According to DFT-PBEsol, aluminum on the titanium site (Al_Ti) in MgTiTa₂O₈ (magnesium titanium tantalum oxide) (C2) (1/4 substitution) has a substitution energy E_sub of 2.85 eV.
According to DFT (r2SCAN), an intermetallic Mg₄Rh₃Cu(100) slab (I4/mmm) (4.4 Å thin film) has an electronic DOS in a window of about ±0.2 eV centered on the Fermi energy of 0.742 states/eV per atom.
At the DFT (r2SCAN) level, In5GaNAs5 (P1) shows an a of 4.119 Å, a b of 7.182 Å and a cell parameter along the c axis of 10.97 Å.
At the hybrid DFT (HSE06) level, the (100) surface of Pt4Ag5 (I4/mmm) (8.5 Å film) shows an electronic DOS in a window of about ±0.2 eV centered on the Fermi energy of 0.308 states/eV per atom.
According to PET-OMat-S (machine-learned potential), silver on the titanium site (Ag_Ti) (site 2 of 4) in Ti₅NbC₃ (titanium niobium carbide) (C2/m) (1/20 substitution) has a substitution energy E_sub of 3.29 eV.
At the PET-MAD-S 1.6 (machine-learned potential) level, Cs₂AgGaCl₆ (cesium silver gallium chloride) (Fm3̄m) shows an E_f of -1.64 eV/atom.
According to rev-vdW-DF2, an intermetallic Ag₃Sn(101̄0) slab (P6₃/mmc) (10.3 Å thin film) (remark: doubtful) has an electronic DOS in a window of about ±0.2 eV centered on the Fermi energy of 0.403 states/eV per atom.
At the BEEF-vdW level, an intermetallic MgPtIn(100) slab (I4mm) (8.7 Å thin film) shows an electronic DOS in a window of about ±0.2 eV centered on the Fermi energy of 0.364 states/eV per atom.
At the HSE06+D3(BJ) level, a neutral iodine interstitial (Iᵢ) in Ca₂PbI₆ (calcium lead iodide) (P3̄1m) (supercell of 27 atoms) shows a computed widest gap in the density of states around EF of 2.100 eV and a computed energy of the lowest unoccupied state relative to the highest occupied state of 0.000 eV.
At the hybrid DFT (HSE06) level, BrHOSr (C2/m) shows an E_f of -2.14 eV/atom.
At the SevenNet-0 (machine-learned potential) level, copper on the cobalt site (Cu_Co) in intermetallic W₂IrCo (P4/mmm) (1/8 substitution) shows a substitution energy E_sub of 0.27 eV.
At the hybrid DFT (HSE06) level, the (110) surface of Ag4Cu (Pmmm) (4.5 Å film) (remark: doubtful) shows an electronic DOS in a window of about ±0.2 eV centered on the Fermi energy of 0.312 states/eV per atom.